DFT results

hybrid DFT (HSE06) predicts that Cs2LiRhF6 [P-3m1] (-1% uniaxial strain along [11-20]) has a theoretical band gap of 4.80 eV.